Simulation summary

crystal & symmetry & system & method & formation energy (charge 0, Fermi level at VBM) [eV] \\
\hline
Ca5P8 & C2/m & N on P's site, site 4i at 0.28 0 0.74, in the growth that favours it most & r²SCAN with HSE06 band edges & 0.94 \\